DFT results

Crystal, System, Theory, Remark, Result
substitutional Pd at a lattice site 0.7 Å below the stepped Rh(211) surface, -, r²SCAN+rVV10 on rescaled rev-vdW-DF2 geometries, the same calculation in rev-vdW-DF2 missed its lab check on pure metals; the slab may have a lower magnetic state, formation energy of substitutional Pd on the Rh site (referenced to the elemental solids) -0.09 eV; E_segr from a like site at 4.5 Å depth to this site (negative if exothermic) -0.41 eV
"Zr_Al in RuAl(110) (Al/Ru-terminated, site depth 2.1 Å)", -, RPBE on rescaled rev-vdW-DF2 geometries, the same calculation in rev-vdW-DF2 missed its lab check on pure metals, formation energy of substitutional Zr on the Al site (referenced to the elemental solids) -0.13 eV; E_segr from a like site at 4.2 Å depth to this site (negative if exothermic) -0.10 eV
Ru in place of one Si atom 2.6 Å below the Si/Ti-terminated Ti5Si3(0001) surface, -, rev-vdW-DF2, "this method missed its lab check on pure metals; run without spin, though it may be magnetic", formation energy of substitutional Ru on the Si site (referenced to the elemental solids) 1.31 eV
substitutional Pd at a lattice site 3.9 Å below the stepped Ru(10-15) surface, -, r²SCAN+rVV10 on rescaled rev-vdW-DF2 geometries, the same calculation in rev-vdW-DF2 missed its lab check on pure metals, formation energy of substitutional Pd on the Ru site (referenced to the elemental solids) 0.52 eV
TiN(100) with one N at 4.3 Å depth replaced by Ta, Ta relaxes off the site, BEEF-vdW on rescaled rev-vdW-DF2 geometries, the same calculation in rev-vdW-DF2 missed its lab check on pure metals, "substitution energy E_sub, Ta on N site, μ_Ta = μ(bulk Ta), μ_N = μ(NH3, gas) − 3/2 μ(H2) 10.98 eV"
Ru at one Si site 5.4 Å deep in the Si-terminated C49-TiSi2(021) slab, axes a < c < b, RPBE on rescaled rev-vdW-DF2 geometries, the same calculation in rev-vdW-DF2 missed its lab check on pure metals; the real surface would probably be partly covered by its own adatoms, formation energy of substitutional Ru on the Si site (referenced to the elemental solids) 1.10 eV
single H-for-Al substitution in the terminating Al plane of NiAl(100), "H sits at the side of the vacancy, whose formation is included", BEEF-vdW on rescaled rev-vdW-DF2 geometries, "the same calculation in rev-vdW-DF2 missed its lab check on pure metals; the clean slab may be magnetic; metastable, as the impurity lies lower away from the site", "substitution energy of H for Al, H from gaseous ½ H2, Al returned to solid Al 0.89 eV"
Al-terminated γ-TiAl(110) with one Ti atom replaced by Ir at a depth of 4.2 Å, indices of the four-atom cell, RPBE on rescaled rev-vdW-DF2 geometries, the same calculation in rev-vdW-DF2 missed its lab check on pure metals, formation energy of substitutional Ir on the Ti site (referenced to the elemental solids) -0.52 eV
"Sc_Si in CoSi(100) (Co/Si-terminated, site depth 4.4 Å)", -, RPBE on rescaled rev-vdW-DF2 geometries, the same calculation in rev-vdW-DF2 missed its lab check on pure metals; the clean slab may be magnetic, formation energy of substitutional Sc on the Si site (referenced to the elemental solids) 0.95 eV
Si-terminated (112) slab of tetragonal MoSi2 with Ir substituted at one Si site 2.5 Å below the surface, -, BEEF-vdW on rescaled rev-vdW-DF2 geometries, the same calculation in rev-vdW-DF2 missed its lab check on pure metals, formation energy of substitutional Ir on the Si site (referenced to the elemental solids) 1.79 eV; E_segr from a like site at 4.4 Å depth to this site (negative if exothermic) -0.85 eV
substitutional yttrium on an titanium site in a-Ti47N33O20, mean over sites, DFT-r2SCAN, not checked against measurements; a learned potential made the glass, "ΔE_sub, reference: bulk Y, bulk Ti 0.73 eV"
Sc in place of one Mo atom 3.0 Å below the Mo(100) surface, -, rev-vdW-DF2, this method missed its lab check on pure metals, formation energy of substitutional Sc on the Mo site (referenced to the elemental solids) -0.25 eV; E_segr from a like site at 4.6 Å depth to this site (negative if exothermic) -0.57 eV